Within GFN1-xTB (tight binding), ordered AlP0.2As0.8 in Imm2 is found to have a Debye temperature (elastic) of 345.9 K. Sc2PSe in P4/mmm was studied in PBEsol, where its Debye temperature (elastic) equals 473.8 K.